Calculated properties

Mo₃B₂ [P4/mbm], Al at the Mo position (6-fold site), substituted fraction x = 1/18 by GGA-PBEsol → mean density of states in a window of roughly ±0.4 eV centred on EF 0.489 states/eV per atom
Ni2InTaO6 [R3], S substituting for O (site 1 of 2), 1 in 24 by HSE → calculated width of the largest electronic gap close to EF 3.745 eV, calculated occupied-unoccupied gap 3.745 eV, total spin moment per cell 0.000 μ_B, largest atomic spin magnetic moment 1.734 μ_B
HgGaSbTe [R3m], (112̄0) surface, d_slab = 6.6 Å by MS0 → ionisation energy 5.0 eV
Mg₁₂CSe₁₁ [Cc], middle dopant pair by r²SCAN → total spin moment per cell 4 μ_B, largest atomic spin magnetic moment 1.217 μ_B
CaIr2Zn4 [I4/mmm], neutral Ca vacancy, 28-atom cell by HSE → mean density of states in a window of roughly ±0.4 eV centred on EF 0.383 states/eV per atom
CdHgZn6TeSe7 [Cm] by Stillinger-Weber (force field) → S-wave velocity of the polycrystalline material 2.259 km s⁻¹, Debye temperature from elastic wave velocities 258.0 K
Zr₃FeSi₃ [C2/m], Ge at the Si position (next to 3 Fe), substituted fraction x = 1/18 by HSE → mean density of states in a window of roughly ±0.4 eV centred on EF 0.313 states/eV per atom
Ti₃CoZn₂ [P4/mmm] by GGA-PBEsol → enthalpy of formation -0.3 eV per atom